Simulation summary

gaseous C2F5CH=CH2⁻, doublet, much stretched, anion of: 3,3,4,4,4-pentafluoro-1-butene by ωB97X-D3(BJ) (remark: the ion is at best metastable) → vibrational zero-point energy 1.782 eV
gaseous TeOCl⁺, singlet, cation of: chlorooxotellurium by ωB97X-D3(BJ) → vibrational zero-point energy 0.105 eV
gaseous GaCl(OH)2⁻, doublet, anion of: chlorodihydroxogallium by ωB97X-D3(BJ) → vibrational zero-point energy 0.732 eV, smallest harmonic wavenumber 123 cm⁻¹, maximum harmonic vibrational wavenumber 3886 cm⁻¹
gaseous Hf(NCO)3⁺, singlet, cation of: tris(isocyanato)hafnium by ωB97X-D3(BJ) → vibrational zero-point energy 1.100 eV
gaseous Pt(CO)2(SMe2)⁻, doublet, anion of: dicarbonyl(dimethyl sulfide)platinum by ωB97X-D3(BJ) → vibrational zero-point energy 2.520 eV
gaseous CuF⁺, doublet, cation of: copper monofluoride by ωB97X-D3(BJ) → vibrational zero-point energy 0.042 eV, harmonic vibrational frequency 685 cm⁻¹
gaseous HfCp(OH)3, name: (cyclopentadienyl)trihydroxohafnium by ωB97X-D3(BJ) → vibrational zero-point energy 3.298 eV
gaseous W(CO)5(NCMe), name: (acetonitrile)pentacarbonyltungsten by ωB97X-D3(BJ) → vibrational zero-point energy 2.424 eV
gaseous Zr(iPr)(OMe)3⁻, doublet, anion of: isopropyltrimethoxozirconium by ωB97X-D3(BJ) (remark: the ion is at best metastable) → vibrational zero-point energy 5.816 eV
gaseous AlMeF2⁻, doublet, anion of: difluoro(methyl)aluminium by ωB97X-D3(BJ) → vibrational zero-point energy 1.073 eV, smallest harmonic wavenumber 137 cm⁻¹, maximum harmonic vibrational wavenumber 3104 cm⁻¹
gaseous VI3, name: vanadium triiodide by ωB97X-D3(BJ) → vibrational zero-point energy 0.060 eV
gaseous Sn(acac), name: (acetylacetonato)tin by ωB97X-D3(BJ) → vibrational zero-point energy 3.067 eV
gaseous Ga(OAc)2, name: bis(acetato)gallium by ωB97X-D3(BJ) → vibrational zero-point energy 2.811 eV
gaseous OsS2⁻, doublet, anion of: osmium disulfide by ωB97X-D3(BJ) → vibrational zero-point energy 0.071 eV
gaseous SnMe2(OMe)2, name: dimethoxodimethyltin by ωB97X-D3(BJ) → vibrational zero-point energy 4.239 eV
gaseous GeMeBr3⁺, doublet, cation of: tribromo(methyl)germane by ωB97X-D3(BJ) → vibrational zero-point energy 1.089 eV, smallest harmonic wavenumber 78 cm⁻¹, maximum harmonic vibrational wavenumber 3194 cm⁻¹
gaseous SnF2Cl⁻, singlet, anion of: chlorodifluorotin by ωB97X-D3(BJ) → vibrational zero-point energy 0.109 eV
gaseous ZrCl4(NH3), name: amminetetrachlorozirconium by ωB97X-D3(BJ) → vibrational zero-point energy 1.203 eV
gaseous Mg(vinyl)2⁻, doublet, anion of: divinylmagnesium by ωB97X-D3(BJ) → vibrational zero-point energy 2.191 eV
gaseous GeCl3(OiPr)⁺, doublet, cation of: trichloro(isopropoxy)germane by ωB97X-D3(BJ) (remark: the ion is at best metastable) → vibrational zero-point energy 2.747 eV
gaseous Bi(OMe)2⁺, singlet, cation of: dimethoxobismuth by ωB97X-D3(BJ) → vibrational zero-point energy 2.283 eV
gaseous MoF(OH)⁺, quartet, cation of: fluoro(hydroxo)molybdenum by ωB97X-D3(BJ) → vibrational zero-point energy 0.412 eV
gaseous RhMe(CO)3⁻, doublet, anion of: tricarbonyl(methyl)rhodium by ωB97X-D3(BJ) → vibrational zero-point energy 1.611 eV
gaseous SiCl2(C2H4)⁺, doublet, cation of: dichloro(ethylene)silicon by ωB97X-D3(BJ) → vibrational zero-point energy 1.563 eV
gaseous Ir(PF3)3⁻, singlet, anion of: tris(trifluorophosphine)iridium by ωB97X-D3(BJ) → vibrational zero-point energy 0.834 eV
gaseous RhMe3, name: trimethylrhodium by ωB97X-D3(BJ) → vibrational zero-point energy 2.943 eV
gaseous SnCp(OH), name: (cyclopentadienyl)(hydroxo)tin by ωB97X-D3(BJ) → vibrational zero-point energy 2.621 eV
gaseous Hf(NMe2)2(NEtMe)⁻, singlet, anion of: bis(dimethylamido)(ethylmethylamido)hafnium by ωB97X-D3(BJ) (remark: more diffuse functions might bind the anion more) → vibrational zero-point energy 7.373 eV
gaseous Ru(C2H4)⁺, quartet, cation of: (ethylene)ruthenium by ωB97X-D3(BJ) → vibrational zero-point energy 1.452 eV, smallest harmonic wavenumber 324 cm⁻¹, maximum harmonic vibrational wavenumber 3239 cm⁻¹
gaseous BiMe2⁻, singlet, anion of: dimethylbismuth by ωB97X-D3(BJ) → vibrational zero-point energy 1.914 eV
gaseous ScMe2, name: dimethylscandium by ωB97X-D3(BJ) → vibrational zero-point energy 1.810 eV
gaseous NH2OH, name: hydroxylamine by ωB97X-D3(BJ) → vibrational zero-point energy 1.112 eV, smallest harmonic wavenumber 433 cm⁻¹, maximum harmonic vibrational wavenumber 3858 cm⁻¹